Computed values

(01-12) GaF3 at the fivefold site, ligand transfer F* + NbCl5 → Cl* + NbFCl4, which hands Cl to a top Ga atom (originally bonded to 5 F), surface area of 2.01 nm² per cell
functional: HSE06-D3(BJ)//r2SCAN+rVV10
remark: not checked against measurements
energy of the most stable bound state found, relative to the separated reactants: -2.22 eV